## aqueous [BiF(OH)(H2O)3]⁺, distorted square pyramidal, singlet
B3LYP-D4/C-PCM with no outer waters results
Bi–F bond distance: 2.142 Å
d(Bi–OH): 2.116 Å
shortest Bi–OH2 bond length: 2.471 Å
longest Bi–OH2 bond length: 2.604 Å